Computed values

PtNi [R-3m] | PBEsol | Drude ħω_p (c-axis component): 6.012 eV | ρλ product along [001]: 5.869 10⁻¹⁶ Ω m²
FeCo2Ni [P-6m2] | PBEsol | Drude ħω_p (c-axis component): 5.016 eV | ⟨ρλ⟩ (orientational average): 6.603 10⁻¹⁶ Ω m² | basal-plane ρλ: 6.103 10⁻¹⁶ Ω m² | ρλ product along [001]: 7.895 10⁻¹⁶ Ω m²
Ni3Pt [R-3m], with the lattice vectors of Ni3Fe | PBEsol | Drude ħω_p (c-axis component): 6.461 eV | ⟨ρλ⟩ (orientational average): 4.394 10⁻¹⁶ Ω m² | basal-plane ρλ: 4.152 10⁻¹⁶ Ω m² | ρλ product along [001]: 4.974 10⁻¹⁶ Ω m²
AgCuCo [P3m1] | PBEsol (remark: not the ground state) | Drude ħω_p (c-axis component): 6.577 eV | ⟨ρλ⟩ (orientational average): 7.216 10⁻¹⁶ Ω m² | basal-plane ρλ: 6.800 10⁻¹⁶ Ω m² | ρλ product along [001]: 8.222 10⁻¹⁶ Ω m²
TaBaSe2 [P-6m2] | PBEsol (remark: doubtful) | Drude ħω_p (c-axis component): 1.457 eV | ρλ product along [001]: 76.50 10⁻¹⁶ Ω m²
L10 FePt [P4/mmm] | PBE | Drude ħω_p (c-axis component): 6.006 eV | ⟨ρλ⟩ (orientational average): 7.768 10⁻¹⁶ Ω m² | basal-plane ρλ: 6.888 10⁻¹⁶ Ω m² | ρλ product along [001]: 10.43 10⁻¹⁶ Ω m²
PtCoNiAl [P4mm] | PBE | Drude ħω_p (c-axis component): 4.263 eV | ⟨ρλ⟩ (orientational average): 10.22 10⁻¹⁶ Ω m² | basal-plane ρλ: 9.391 10⁻¹⁶ Ω m² | ρλ product along [001]: 12.42 10⁻¹⁶ Ω m²
L10 CoPt [P4/mmm], 3 GPa | PBEsol | Drude ħω_p (c-axis component): 6.677 eV | ⟨ρλ⟩ (orientational average): 5.689 10⁻¹⁶ Ω m² | basal-plane ρλ: 5.318 10⁻¹⁶ Ω m² | ρλ product along [001]: 6.614 10⁻¹⁶ Ω m²
MnFe2Co [P-6m2] | PBE (remark: doubtful) | Drude ħω_p (c-axis component): 5.170 eV | ⟨ρλ⟩ (orientational average): 5.591 10⁻¹⁶ Ω m² | basal-plane ρλ: 5.430 10⁻¹⁶ Ω m² | ρλ product along [001]: 5.944 10⁻¹⁶ Ω m²
VNbC [P3m1] | PBEsol (remark: doubtful) | Drude ħω_p (c-axis component): 2.893 eV
CoNi2Cu [P-6m2] | PBE | Drude ħω_p (c-axis component): 5.941 eV | ⟨ρλ⟩ (orientational average): 6.013 10⁻¹⁶ Ω m² | basal-plane ρλ: 5.723 10⁻¹⁶ Ω m² | ρλ product along [001]: 6.690 10⁻¹⁶ Ω m²
CoAg [P-3m1], with the lattice vectors of CoCu | PBE | Drude ħω_p (c-axis component): 5.889 eV | ⟨ρλ⟩ (orientational average): 8.125 10⁻¹⁶ Ω m² | basal-plane ρλ: 7.072 10⁻¹⁶ Ω m² | ρλ product along [001]: 11.57 10⁻¹⁶ Ω m²
NiCu [P4/nmm] | PBEsol | Drude ħω_p (c-axis component): 5.011 eV | ⟨ρλ⟩ (orientational average): 6.963 10⁻¹⁶ Ω m² | basal-plane ρλ: 6.214 10⁻¹⁶ Ω m² | ρλ product along [001]: 9.175 10⁻¹⁶ Ω m²
MnFeCo [I4mm] | PBE (remark: doubtful) | Drude ħω_p (c-axis component): 4.410 eV | ⟨ρλ⟩ (orientational average): 5.176 10⁻¹⁶ Ω m² | basal-plane ρλ: 4.432 10⁻¹⁶ Ω m² | ρλ product along [001]: 7.789 10⁻¹⁶ Ω m²
NiRu [R-3m] | PBEsol (remark: doubtful) | Drude ħω_p (c-axis component): 6.763 eV
NiRu2Co [P-6m2], with the lattice vectors of MoRu2Co | PBEsol | Drude ħω_p (c-axis component): 3.888 eV | ⟨ρλ⟩ (orientational average): 6.725 10⁻¹⁶ Ω m² | basal-plane ρλ: 5.542 10⁻¹⁶ Ω m² | ρλ product along [001]: 11.74 10⁻¹⁶ Ω m²